Calculated properties

Formula & System & Method & Remark & Result \\
\hline
F on O's site in amorphous In-Ga-Zn oxide (In:Ga:Zn = 3:2:1) & at an O site originally bonded to Ga at 1.88 Å, Zn at 1.98 Å, In at 2.36 Å, In at 2.58 Å & HISS & a learned potential made the glass; not checked against measurements; one site in one model; includes a lasting rearrangement of the glass & charge-state transition level (-1/+1) under the CBM -0.33 eV \\
oxygen vacancy in low-density amorphous InGaZnO$_4$ (5.24 g/cm³) & N = 168 atoms, sample 3 & HSE06 (relaxed in HSE06) & a learned potential made the glass; not checked against measurements; the RPA puts such levels lower in energy; corrected for the glass's own relaxation & (+2/0) charge transition level below the conduction band minimum, between the most stable site of each charge state -0.09 eV \\
oxygen interstitial (O_i) in amorphous In-Zn oxide with In:Zn = 1:5 & at a site where it rests at charge 0 as a peroxide ion, with O bonded to In at 2.16 Å, In at 2.21 Å, and O bonded to Zn at 1.97 Å, Zn at 2.00 Å & HSE06 (relaxed in HSE06) & a learned potential made the glass; not checked against measurements, and a related check on crystals missed; one site in one model; a lower form of another sort isn't counted & charge-state transition level (-1/0) under the CBM 0.46 eV; charge-state transition level (-2/-1) under the CBM 1.13 eV; charge-state transition level (-1/0) referenced to the VBM 1.55 eV; charge-state transition level (-2/-1) referenced to the VBM 0.89 eV \\
interstitial O$_2$ in a-InGaZnO with In:Ga:Zn = 5:1:6 & adjacent to a void, where the charge 0 state is a triplet O$_2$ molecule with no metal bound to either O & HSE06 (relaxed in HSE06) & a learned potential made the glass; not checked against measurements, and a related check on crystals missed; one site in one model & charge-state transition level (-1/0) under the CBM 0.79 eV \\
O-site vacancy in 1:3 In:Zn amorphous oxide (cation atomic ratio) & average of all samples & HISS & a learned potential made the glass; not checked against measurements; some of its traps are shallow in r2SCAN, and may ionise in a larger cell & (+2/0) charge transition level below the conduction band minimum, between the most stable site of each charge state -0.08 eV \\
interstitial O in amorphous In-Ga-Zn oxide (In:Ga:Zn = 10:1:1) & at a site where it rests at charge 0 as a peroxide ion, with O bonded to In at 2.24 Å, Ga at 2.26 Å, In at 2.27 Å, and O bonded to In at 2.14 Å, In at 2.29 Å & r²SCAN & a learned potential made the glass; not checked against measurements, and a related check on crystals missed; the RPA puts such levels lower in energy; one site in one model & charge-state transition level (-2/0) under the CBM 0.30 eV \\